| Formula | Space group | System | Theory | Result |
|---|---|---|---|---|
| ReTiS4 | R3m | - | PBEsol+DMFT | long-time d-shell moment in the paramagnet (maximum over sites) 0.169 Bohr magnetons; maximum instantaneous local moment of a d shell 1.491 Bohr magnetons; quasi-particle mass in units of the bare band mass 1.076 |
| HfMo3C2N2 | R-3m | - | PBEsol+DMFT | long-time d-shell moment in the paramagnet (maximum over sites) 0.285 Bohr magnetons; maximum instantaneous local moment of a d shell 1.750 Bohr magnetons; quasi-particle mass in units of the bare band mass 1.190 |
| Fe5Co6In | Immm | +1.6% (001) biaxial strain | PBEsol+DMFT | long-time d-shell moment in the paramagnet (maximum over sites) 2.475 Bohr magnetons; maximum instantaneous local moment of a d shell 2.713 Bohr magnetons |
| Ni3In2Te2 | C2/m | constrained to the Ni3Bi2Te2 lattice | PBEsol+DMFT | long-time d-shell moment in the paramagnet (maximum over sites) 0.090 Bohr magnetons; maximum instantaneous local moment of a d shell 0.978 Bohr magnetons; quasi-particle mass in units of the bare band mass 1.285 |
| ScPd8 | I4/mmm | - | PBEsol+DMFT | long-time d-shell moment in the paramagnet (maximum over sites) 0.063 Bohr magnetons; maximum instantaneous local moment of a d shell 0.677 Bohr magnetons; quasi-particle mass in units of the bare band mass 1.112 |
| PtCo2PdNi4 | Pmmm | - | PBEsol+DMFT | long-time d-shell moment in the paramagnet (maximum over sites) 1.499 Bohr magnetons; maximum instantaneous local moment of a d shell 1.846 Bohr magnetons; quasi-particle mass in units of the bare band mass 3.151 |
| TlMnBr3 | Pm-3m | - | PBEsol+DMFT | long-time d-shell moment in the paramagnet (maximum over sites) 4.839 Bohr magnetons; maximum instantaneous local moment of a d shell 4.855 Bohr magnetons |
| CrRuTe | Cmcm | at p = 4 GPa | PBEsol+DMFT | long-time d-shell moment in the paramagnet (maximum over sites) 0.571 Bohr magnetons; maximum instantaneous local moment of a d shell 2.116 Bohr magnetons; quasi-particle mass in units of the bare band mass 1.361 |
| Fe2SbO | I41/amd | on the lattice of Fe2BiO | PBEsol+DMFT | long-time d-shell moment in the paramagnet (maximum over sites) 2.436 Bohr magnetons; maximum instantaneous local moment of a d shell 2.722 Bohr magnetons |
| D022 VPt3 | I4/mmm | +1.5% biaxial strain in the (100) plane | PBEsol+DMFT | long-time d-shell moment in the paramagnet (maximum over sites) 0.675 Bohr magnetons; maximum instantaneous local moment of a d shell 1.989 Bohr magnetons; quasi-particle mass in units of the bare band mass 1.421 |
| NiAl5 | P-3m1 | - | PBEsol+DMFT | long-time d-shell moment in the paramagnet (maximum over sites) 0.041 Bohr magnetons; maximum instantaneous local moment of a d shell 0.959 Bohr magnetons; quasi-particle mass in units of the bare band mass 1.064 |
| Fe4IrAl5 | P4/mmm | +1.6% (001) biaxial strain | PBEsol+DMFT | long-time d-shell moment in the paramagnet (maximum over sites) 0.678 Bohr magnetons; maximum instantaneous local moment of a d shell 1.760 Bohr magnetons; quasi-particle mass in units of the bare band mass 1.738 |